Calculated properties

Formula  Symmetry  Case  Method  Calculated VBM–CBM gap [eV]
LaBrI2  Cmcm  +3% biaxial (010) strain at constant perpendicular cell length  B3PW91  3.94
MgCdSi2P4  I-4  -  DD-RSH-CAM  2.18
Ba2MgS2Cl2  I4/mmm  -  r2SCAN+rVV10+SOC  2.96
NbAu2  P6/mmm  -  sX-LDA  0.00
Mg4GaNbO8  F-43m  -  HSE  5.12
NaHf2N3  P-3m1  -  vdW-DF3-opt2  1.96
NaInSnO4  I-4  -  GGA-PBEsol  1.91
Ni3AgN  Pm-3m  -  r2SCAN+rVV10  0.00